DFT results

| Crystal | System | Theory | Remark | Result |
|---|---|---|---|---|
| melt-quenched amorphous InGaZnO4 (quench rate 3 K/ps) | Ga atom (neighbours O at 1.79, 1.84 and 1.86 Å; nearest metal Ga at 3.03 Å; 2.0 Å from the defect) at an O vacancy (charge +1; the missing O was bonded to 1 In and 2 Ga; nearest metals Ga at 1.8 Å, Ga at 2.0 Å, In at 2.5 Å, In at 3.2 Å and Ga at 3.7 Å) | HSE06 on r2SCAN geometries | a learned potential made the glass; this form is never the stable one in HSE06 | net s spin on the atom (in its PAW sphere) 0.028 electrons; net p spin on the atom (in its PAW sphere) 0.058 electrons; net d spin on the atom (in its PAW sphere) 0.011 electrons |
| methylated amorphous SiO2 with 2.8 Si-CH3/nm² and 1.4 OH/nm² (model of SiOCH) | reaction CF3COOH → C2HO2F3(CH3)* (in which the surface's Si-C bond parts, with what it took from the surface in brackets), 1.45 nm² cell, gas at 10 Pa | transition-state theory on r2SCAN+rVV10 | this method missed its lab check on sticking probabilities; one patch of a glass that a learned potential made; the slab may have a lower form; with estimated vibrations | log10 of the prefactor of the reaction from the adsorbed state in s⁻¹ (250 °C) 12.2; log10 of the rate constant of the reaction from the adsorbed state in s⁻¹ (250 °C) -13.7 |